Computed values

Within r2SCAN molecular dynamics, the Te primary knock-on atom (PKA) in Sb<sub>2</sub>Te<sub>3</sub> (tetradymite structure, site with 6 Sb neighbours, 140 atoms, T = 0 K, r2SCAN+rVV10 lattice, knock-on along [0.61 -1 0.39 -0.08] at 37° to the closest bond direction, path passing 1.6 Å from the Te atom 4.0 Å ahead) is found to have a peak displacement of the struck atom (20.6 eV recoil) of 4.16 Å.

The C primary knock-on atom (PKA) in hexagonal SiC [P6<sub>3</sub>mc, No. 186] (4H, one of the inequivalent sites, 4 bonds to Si, 192-atom cell, T = 0 K, recoil ~3° off [000-1], 3° off the vector to a bonded neighbor, impact parameter b = 0.1 Å for Si lying 1.9 Å ahead) was studied in r2SCAN molecular dynamics, where its peak displacement of the struck atom (97.2 eV recoil) equals 3.73 Å and its peak displacement of the struck atom (106 eV recoil) equals 5.13 Å.

Within r2SCAN molecular dynamics, the O primary knock-on atom (PKA) in ZnGaInO<sub>4</sub> (layered Ga/Zn-ordered structure (b < a < c), PKA bonded to 1 Ga and 3 In, 182-atom supercell at 0 K, recoil along [-0.05 1 0.05], 39° from aiming at a bonded neighbour, passing 0.5 Å from the O atom 3.3 Å ahead) is found to have a peak displacement of the struck atom (11.9 eV recoil) of 2.36 Å, a peak displacement of the struck atom (14.3 eV recoil) of 2.87 Å and a peak displacement of the struck atom (17.2 eV recoil) of 4.53 Å.

The Si primary knock-on atom (PKA) in Si<sub>2</sub>N<sub>2</sub>O (sinoite structure (c < b < a), 3 N and 1 O neighbours, 200-atom cell, 0 K, knock-on about 3° from [001], 12° from a bonded-neighbour direction, line of flight 0.2 Å from the Si atom 4.8 Å ahead) was studied in r2SCAN molecular dynamics, where its peak displacement of the struck atom (11.9 eV recoil) equals 0.67 Å, its peak displacement of the struck atom (17.2 eV recoil) equals 0.81 Å, its peak displacement of the struck atom (20.6 eV recoil) equals 0.91 Å, its peak displacement of the struck atom (22.6 eV recoil) equals 0.97 Å and its peak displacement of the struck atom (24.8 eV recoil) equals 1.05 Å.

Within r2SCAN molecular dynamics, the Al primary knock-on atom (PKA) in AlF<sub>3</sub> (α-AlF<sub>3</sub>, 6 F neighbours, 176-atom supercell at 0 K, PKA direction [-0.28 1 -0.72 -0.28], 24° from the closest bond direction, impact parameter 0.8 Å with the F atom 1.6 Å ahead) is found to have a peak displacement of the struck atom (11.9 eV recoil) of 1.12 Å, a peak displacement of the struck atom (17.2 eV recoil) of 2.01 Å, a peak displacement of the struck atom (20.6 eV recoil) of 2.36 Å, a peak displacement of the struck atom (24.8 eV recoil) of 2.72 Å, a peak displacement of the struck atom (29.7 eV recoil) of 3.22 Å and a peak displacement of the struck atom (35.7 eV recoil) of 4.02 Å.